DFT results

According to r2SCAN+rVV10, hexagonal LaBr3 (P63/m) has a density of 5.08 g/cm³ and a cohesive energy of 4.47 eV/atom. Experimentally, LaBr3 (P63/m) has a density of 5.06 g/cm³ and a cohesive energy of 4.32 eV per atom (heats of formation).

According to DFT-r2SCAN, Ir10Cu2Au16Be12Cd2Al3 (Cm) has a density of 15.12 g/cm³ and an energy above competing phases of 21 meV/atom.

At the r2SCAN+rVV10 level, Sr₃SnSe₂S₂ (Cm, #8) shows a density of 4.36 g/cm³, an energy above competing phases of 25 meV/atom and a cohesive energy of 4.54 eV/atom.

According to DFT-r2SCAN, Lu₄TaC₄ (C2/m, #12) has a density of 11.27 g/cm³, an energy above competing phases of 47 meV/atom, a cohesive energy of 6.76 eV/atom and a states at Fermi level of 0.29 per eV per atom.

According to r2SCAN+U+rVV10, ordered W₀.₅Mo₀.₅O₃ (P2₁/m, #11) has a density of 6.36 g/cm³ and an energy above competing phases of 55 meV/atom.

According to DFT-r2SCAN, α-NaFeO2-type SrHfN2 (R-3m) has a density of 8.56 g/cm³ and a cohesive energy of 6.03 eV/atom.

According to r2SCAN+rVV10, AuAsS₂ (R3̄, #148) has a density of 6.57 g/cm³, an energy above competing phases of 114 meV/atom and a cohesive energy of 3.28 eV/atom.

According to DFT-r2SCAN, BaNi₃₀N₆ (Cmmm, #65) has a density of 7.19 g/cm³, an energy above competing phases of 102 meV/atom, a cohesive energy of 4.56 eV/atom and a states at Fermi level of 0.79 per eV per atom.

At the r2SCAN+rVV10 level, LaTh₃C₄ (Cm, #8) shows a density of 8.82 g/cm³, a cohesive energy of 7.10 eV/atom and a states at Fermi level of 0.47 per eV per atom.

At the DFT-r2SCAN level, PmAl₃ (R3̄m, #166) shows a density of 4.59 g/cm³, an energy above competing phases of 30 meV/atom and a states at Fermi level of 0.36 per eV per atom.

At the r2SCAN+rVV10 level, SrPdS₂ (I4₁/amd, #141) shows a density of 5.11 g/cm³, an energy above competing phases of 98 meV/atom and a cohesive energy of 4.50 eV/atom.

According to DFT-r2SCAN, KY₄Th₃As₆Te₂ (R3̄m, #166) has a density of 6.66 g/cm³, an energy above competing phases of 24 meV/atom, a cohesive energy of 5.24 eV/atom and a states at Fermi level of 0.33 per eV per atom.

At the DFT-r2SCAN level, Nb₇Pb₂C₆ (P3̄m1, #164) shows a density of 8.72 g/cm³, a cohesive energy of 6.95 eV/atom and a states at Fermi level of 0.295 per eV per atom.

According to DFT-r2SCAN, rock-salt HfN (Fm-3m) (no spin) has a density of 13.80 g/cm³, a cohesive energy of 7.45 eV/atom and a states at Fermi level of 0.298 per eV per atom. Measurements on HfN (cubic, Fm-3m) find a cohesive energy of 7.57 eV per atom (atomization energy from thermochemical data at 298 K). Measurements on HfN (fcc, Fm-3m) find a density of 13.84 g/cm³ (theoretical density).

According to DFT-r2SCAN, Rh₃Ir₅ (P4/mmm, #123) has a density of 18.79 g/cm³, an energy above competing phases of 12 meV/atom, a cohesive energy of 6.51 eV/atom and a states at Fermi level of 0.99 per eV per atom.

According to DFT-r2SCAN, NiIrP (F4̄3m, #216) has a density of 11.98 g/cm³, an energy above competing phases of -21 meV/atom, a cohesive energy of 5.56 eV/atom and a states at Fermi level of 0.50 per eV per atom.

According to r2SCAN+rVV10, Ga2AlAs3 (Pmn21) has a density of 4.80 g/cm³, an energy above competing phases of 2 meV/atom and a cohesive energy of 3.66 eV/atom.

At the DFT-r2SCAN level, PbHf₂Ge₉O₂₄ (P3̄1m, #162) shows a density of 7.29 g/cm³, an energy above competing phases of 48 meV/atom and a cohesive energy of 5.33 eV/atom.

According to r2SCAN+rVV10, GdBi17Sb6Se36 (Pm) has a density of 6.94 g/cm³, an energy above competing phases of 30 meV/atom and a cohesive energy of 3.14 eV/atom.

According to DFT-r2SCAN, Li₁₅MnPO₇ (P1, #1) has a density of 2.09 g/cm³, an energy above competing phases of 163 meV/atom and a cohesive energy of 3.76 eV/atom.

At the DFT-r2SCAN level, ScZrC (R3, #146) shows a density of 4.72 g/cm³, an energy above competing phases of 21 meV/atom, a cohesive energy of 6.45 eV/atom and a states at Fermi level of 0.42 per eV per atom.

At the DFT-r2SCAN level, Mg₃FePt₁₂ (P4/mmm, #123) shows a density of 17.05 g/cm³, an energy above competing phases of 1 meV/atom, a cohesive energy of 5.42 eV/atom and a states at Fermi level of 0.82 per eV per atom.

At the DFT-r2SCAN level, Hf₂VMoSi₂ (P4̄m2, #115) shows a density of 9.56 g/cm³, an energy above competing phases of 17 meV/atom, a cohesive energy of 6.14 eV/atom and a states at Fermi level of 0.32 per eV per atom.

At the DFT-r2SCAN level, CuGa2PN4 (Pmn21) shows a density of 5.74 g/cm³, an energy above competing phases of -20 meV/atom and a cohesive energy of 4.50 eV/atom.

According to DFT-r2SCAN, Ag4GaTa3O12 (R-3) has a density of 8.85 g/cm³, an energy above competing phases of 61 meV/atom, a cohesive energy of 5.52 eV/atom and a states at Fermi level of 0.27 per eV per atom.

According to r2SCAN+rVV10, Rb₂HfO₃ (Cmcm, #63) has a density of 5.81 g/cm³ and a cohesive energy of 5.56 eV/atom.

At the DFT-r2SCAN level, ThCuBe (P6₃/mmc, #194) shows a density of 9.09 g/cm³, an energy above competing phases of 132 meV/atom, a cohesive energy of 4.56 eV/atom and a states at Fermi level of 0.97 per eV per atom.

At the DFT-r2SCAN level, GaHfO₃ (P3̄1m, #162) shows a density of 6.54 g/cm³, an energy above competing phases of 147 meV/atom and a cohesive energy of 6.39 eV/atom.

According to DFT-r2SCAN, MgMo₉Zn₇Al₁₈Ge (P1, #1) has a density of 5.80 g/cm³, a cohesive energy of 3.76 eV/atom and a states at Fermi level of 0.351 per eV per atom.

According to r2SCAN+rVV10, Ru₄ZnGa₂Sn (P4/mmm, #123) has a density of 10.73 g/cm³, an energy above competing phases of 66 meV/atom, a cohesive energy of 4.92 eV/atom and a states at Fermi level of 0.82 per eV per atom.

At the DFT-r2SCAN level, Ta₆MoN₇ (P6̄2m, #189) shows a density of 13.45 g/cm³, an energy above competing phases of 10 meV/atom, a cohesive energy of 7.44 eV/atom and a states at Fermi level of 0.21 per eV per atom.

According to DFT-r2SCAN, Li₃Ta₈Ir₈Al₃Sn₅ (Pmm2, #25) has a density of 13.01 g/cm³, an energy above competing phases of 4 meV/atom and a cohesive energy of 6.32 eV/atom.